DFT results

Compound  Symmetry  System  Theory  Remark  Result
trigonal Ta₂C  P-3m1, #164  C-site Sn (Sn_C)  PBEsol on r2SCAN geometries  not checked against measurements  solution energy of Sn relative to bulk Sn and diamond 9.16 eV
hexagonal MoP  P-6m2, #187  P-site Si (Si_P), element-rich limits at μ_i = μ_i(pure element) or where a vacancy formation energy reaches zero, other compounds neglected  DFT (r2SCAN)  not checked against measurements  defect formation energy of dissolved Si, Mo-rich chemical potentials, bulk Si reference -0.61 eV; defect formation energy of dissolved Si, P-rich chemical potentials, bulk Si reference 0.80 eV
hexagonal AlV₂C  P6₃/mmc, #194  C-site Ni (Ni_C)  RPBE on r2SCAN geometries  not checked against measurements  solution energy of Ni relative to bulk Ni and diamond 4.49 eV
an extra Co atom in amorphous As2Se3  -  charge 0, mean over cells' lowest sites  DFT (r2SCAN)  not checked against measurements; a learned potential made the glass; the guest binds to a flaw of the glass in some cells  dissolution energy relative to bulk Co -0.25 eV; solution energy relative to a free cobalt atom -4.87 eV